DFT results

Cu<sub>2</sub>K<sub>2</sub>Te<sub>4</sub>V (C222) was studied in r2SCAN+rVV10, where its heat of formation equals -0.64 eV atom⁻¹.
Ca<sub>2</sub>LaRh (Cmcm) was studied in DFT (r2SCAN), where its heat of formation equals -0.41 eV atom⁻¹.
CuNiScZr (Amm2) was studied in DFT (r2SCAN), where its heat of formation equals -0.32 eV atom⁻¹.
Within DFT (r2SCAN), Sc4BiSb2As (P2/m) is found to have a heat of formation of -1.13 eV atom⁻¹.
PtYZn<sub>11</sub> (C2/m) was studied in DFT (r2SCAN), where its heat of formation equals -0.31 eV atom⁻¹.
Within DFT (r2SCAN), Au<sub>3</sub>Ca<sub>2</sub>CuGa<sub>4</sub> (P-4m2) is found to have a heat of formation of -0.54 eV atom⁻¹.
Within DFT (r2SCAN), Ca<sub>2</sub>N<sub>3</sub>P (Cmce) is found to have a heat of formation of -1.33 eV atom⁻¹.
CrVO4-type indium orthophosphate was studied in DFT (r2SCAN), where its heat of formation equals -2.20 eV atom⁻¹.
Within DFT (r2SCAN), BiGe<sub>3</sub>Pt<sub>4</sub>Sr<sub>2</sub> (P-4m2) is found to have a heat of formation of -0.75 eV atom⁻¹.
AlHf<sub>2</sub>Mo (Fm-3m) was studied in DFT (r2SCAN), where its heat of formation equals -0.28 eV atom⁻¹.
GaSrY (Cmcm) was studied in DFT (r2SCAN), where its heat of formation equals -0.43 eV atom⁻¹.
Within DFT (r2SCAN), AlAu<sub>2</sub>Cu<sub>6</sub> (C2/m) is found to have a heat of formation of -0.05 eV atom⁻¹.
Within DFT (r2SCAN), Fe<sub>2</sub>Ru<sub>2</sub>V<sub>3</sub> (R-3m) is found to have a heat of formation of -0.18 eV atom⁻¹.
Na3MgIn3Cl8 (R-3m) was studied in r2SCAN+rVV10, where its heat of formation equals -1.66 eV atom⁻¹.
CeF6Li2 (P-31m, no. 162) was studied in DFT (r2SCAN), where its heat of formation equals -3.63 eV atom⁻¹.
Within DFT (r2SCAN), Ba<sub>3</sub>Ho<sub>2</sub>O<sub>9</sub>Os (P-3m1) is found to have a heat of formation of -2.94 eV atom⁻¹.